r2SCAN+U predicts that FeP4O12 (No. 2) has a volume of 14 Å³ per atom.